DFT results

Q: What does r2SCAN+rVV10 give for Pnma Co2Si(100) on R3m InSe(0001), fit 2 (remark: this method failed a lab check: work of separation)?
A: The work of separation is 1.30 J/m^2.

Q: What does r2SCAN+rVV10 give for SrAg5(10-10) grown on TiC(100)?
A: The work of separation is 1.53 J/m^2, the shortest interfacial contact distance is 2.23 Å and the contact potential difference Φ(SrAg5) − Φ(TiC) is -1.46 eV.

Q: What does r2SCAN+rVV10 give for BeTe(110) grown on cubic ZrO2(110)?
A: The work of separation is 0.897 J/m^2, the shortest interfacial contact distance is 1.51 Å and the dipole-induced potential shift at the interface is 1.83 eV.

Q: What does r2SCAN+rVV10 give for Ti(0001) grown on YZn(111)?
A: The work of separation is 3.01 J/m^2, the shortest interfacial contact distance is 2.71 Å and the contact potential difference Φ(Ti) − Φ(YZn) is 0.941 eV.

Q: What does r2SCAN+rVV10 give for ZrMo2(110) grown on cubic CdSe(110) (remark: this method failed a lab check: work of separation)?
A: The work of separation is 2.35 J/m^2.

Q: What does r2SCAN+rVV10 give for 2L-CrO2F2?
A: The work of separation is 0.255 J/m^2, the shear-mode force constant per unit area is 39.9 GPa/nm and the van der Waals gap (nucleus to nucleus) is 1.21 Å.

Task: estimate the r2SCAN+rVV10 result for TbHg(110) grown on Sc3InN(110).
Answer: work of separation 2.04 J/m^2, shortest interfacial contact distance 2.37 Å and contact potential difference Φ(TbHg) − Φ(Sc3InN) 0.834 eV

Q: What does r2SCAN+rVV10 give for Fm-3m BaO(100) on I-42d ZnGeP2(100)?
A: The work of separation is 1.04 J/m^2, the shortest interfacial contact distance is 1.84 Å and the dipole-induced potential shift at the interface is -2.82 eV.

Task: estimate the r2SCAN+rVV10 result for YTaO4(001) grown on monoclinic HfZrO4(10-2) [ferroelectric hafnia (210)].
Answer: work of separation 1.77 J/m^2, shortest interfacial contact distance 2.10 Å and dipole-induced potential shift at the interface 0.0270 eV

Q: What does r2SCAN+rVV10 give for Fm-3m TiN(100) on Pm-3m CsPbF3(100) (remark: this method failed a lab check: work of separation)?
A: The work of separation is 0.558 J/m^2.

Task: estimate the r2SCAN+rVV10 result for P-3m1 MgBr2(0001) on F-43m InSb(110).
Answer: work of separation 0.137 J/m^2, shortest interfacial contact distance 3.66 Å and dipole-induced potential shift at the interface -0.114 eV

Task: estimate the r2SCAN+rVV10 result for Nb(110) grown on TeO3(11-20) (remark: this method failed a lab check: work of separation).
Answer: work of separation 6.52 J/m^2

Task: estimate the r2SCAN+rVV10 result for Ti3AlC2(0001) grown on Cu(110), fit 4.
Answer: work of separation 4.00 J/m^2, shortest interfacial contact distance 2.49 Å and contact potential difference Φ(Ti3AlC2) − Φ(Cu) 0.312 eV

Task: estimate the r2SCAN+rVV10 result for ScB12(111) grown on Cu(111), fit 2.
Answer: work of separation 4.00 J/m^2, shortest interfacial contact distance 2.07 Å and contact potential difference Φ(ScB12) − Φ(Cu) 0.869 eV

Task: estimate the r2SCAN+rVV10 result for DyH2(111) grown on Al(100), fit 4.
Answer: work of separation 1.53 J/m^2, shortest interfacial contact distance 2.18 Å and contact potential difference Φ(DyH2) − Φ(Al) -1.38 eV

Task: estimate the r2SCAN+rVV10 result for I4/m Ti5Se4(110) on R3m InSe(0001) (remark: this method failed a lab check: work of separation).
Answer: work of separation 0.363 J/m^2

Task: estimate the r2SCAN+rVV10 result for InAs(110) grown on GeS(100).
Answer: work of separation 0.322 J/m^2, shortest interfacial contact distance 3.11 Å and dipole-induced potential shift at the interface -0.0112 eV

Task: estimate the r2SCAN+rVV10 result for Pm-3m MgAu(111) on I4/mmm WSi2(110).
Answer: work of separation 2.54 J/m^2, shortest interfacial contact distance 2.48 Å and contact potential difference Φ(MgAu) − Φ(WSi2) 0.0767 eV

Task: estimate the r2SCAN+rVV10 result for Sb2Te3(0001) grown on CaP(10-10).
Answer: work of separation 0.714 J/m^2, shortest interfacial contact distance 3.06 Å and dipole-induced potential shift at the interface 1.30 eV

Q: What does r2SCAN+rVV10 give for Pm-3m YAg(100) on Fm-3m HfN(100)?
A: The work of separation is 2.21 J/m^2, the shortest interfacial contact distance is 2.60 Å and the contact potential difference Φ(YAg) − Φ(HfN) is 1.23 eV.

Task: estimate the r2SCAN+rVV10 result for ZrS(001) grown on SrZnF4(001) (remark: this method failed a lab check: work of separation).
Answer: work of separation 0.615 J/m^2

Task: estimate the r2SCAN+rVV10 result for P63mc GaN(10-10) on Pmc21 AlInN2(010) [wurtzite (10-10)].
Answer: work of separation 3.75 J/m^2, shortest interfacial contact distance 1.96 Å and dipole-induced potential shift at the interface 0.524 eV

Q: What does r2SCAN+rVV10 give for P-3m1 SiTe2(0001) on P63/mmc BaNiO3(10-10) (remark: this method failed a lab check: work of separation)?
A: The work of separation is 0.316 J/m^2.

Task: estimate the r2SCAN+rVV10 result for NbGa3(112) grown on Ru(10-11).
Answer: work of separation 4.59 J/m^2, shortest interfacial contact distance 2.49 Å and contact potential difference Φ(NbGa3) − Φ(Ru) -0.722 eV